Calculated properties

formula, symmetry, theory, remark, formation energy per atom [eV atom⁻¹]
Zn2Pb2SnS5, #160, PET-OMat-S+D3(BJ) (machine-learned potential), -, -0.58
CsCdAs, #129, vdW-DF3-opt2, doubtful: it includes the strain energy of another functional's geometry, -0.47
GaAlTeSSe, #1, HSE06, -, -0.74
ZnVN2, R-3m, r²SCAN+D3(BJ)-ATM, -, -0.54
TaIrAu, #44, SOGGA, doubtful: it includes the strain energy of another functional's geometry, -0.35
NiPt2Te6, #148, r2SCAN, -, -0.37
Cd4ZnSeTe4, #160, PBEsol+D3(BJ), doubtful: it includes the strain energy of another functional's geometry, -0.29
LaNi4Ag, #216, PET-OMat-S (machine-learned potential), -, -0.20